Simulation summary

Task: estimate the LDA on r2SCAN+rVV10 geometries result for a free-standing (100) slab of tetragonal (P42/nmc) HfO₂ with 8 cation layers (Miller indices referred to a 3.6 × 3.6 × 5.2 Å cell, 5 H₂O adsorbed per 37 Å² surface cell on each side) (remark: not checked against measurements).
Answer: parent-crystal ΔE vs. bulk monoclinic (P21/c) 114.6 meV per cation

Q: What does one-shot HSE06 on r2SCAN+rVV10 orbitals and geometries give for a free-standing (101) film of 5 cation layers cut from non-polar orthorhombic (Pbcn) ZrO2 (indexed on a 5.0 × 5.6 × 5.2 Å cell, bare) (remark: not checked against measurements)?
A: The parent-crystal ΔE vs. bulk monoclinic (P21/c) is 108.6 meV per cation.

Task: estimate the r2SCAN+rVV10 result for a freestanding (001)-oriented Hf₀.₅Zr₀.₅O₂ thin film 4 cation layers thick, cut from the ferroelectric orthorhombic Pca2_1 phase (c-axis bulk polarization, alternating hafnium and zirconium planes, uncovered surfaces, face polarity assigned as cut) (remark: not checked against measurements).
Answer: parent-crystal ΔE vs. bulk monoclinic (P21/c) 39.3 meV per cation